{"compound": "Pt2HgTe3", "space_group": "P-3m1", "method": "r²SCAN", "average volume per atom [A^3/atom]": 25.4}
{"compound": "Ni3Cu3Sn2", "space_group": "P-6m2", "method": "PBE", "near-Fermi-level density of states (DOS, window half-width ≈ 0.4 eV) [states/eV per atom]": 0.530}
{"compound": "Y2Sc3AlN6", "space_group": "Pmmm", "method": "PET-OMat-S (machine-learned potential)", "bulk modulus [GPa]": 178}
{"compound": "Rb2Cs2PCl", "space_group": "R-3m", "system": "S substituting for Cl (S_Cl), 1 out of 4", "method": "PBE+D4", "remark": "doubtful", "total spin magnetic moment of the cell [μB]": 0.000, "highest spin magnetic moment among all atomic sites [μB]": 0.000}
{"compound": "IrCu5Al4", "space_group": "C2/m", "method": "PBEsol", "average volume per atom [A^3/atom]": 13.6}
{"compound": "NaLiTaNbO6", "space_group": "R3", "system": "neutral Nb monovacancy (V_Nb), relative to the pure elements, supercell of 40 atoms", "method": "r2SCAN+rVV10", "remark": "doubtful: it includes the strain energy of another functional's geometry", "formation enthalpy [eV]": 18.17}
{"compound": "luzonite-type In3GaAs4", "space_group": "P-43m", "method": "PET-OMAD-S+D3(BJ) (machine-learned potential)", "average volume per atom [A^3/atom]": 26.0}
{"compound": "layered hexagonal AlN", "space_group": "P63/mmc", "system": "(11-20) surface, 9.9 Å film", "method": "r2SCAN+D3(BJ)", "surface energy σ [J/m^2]": 2.52}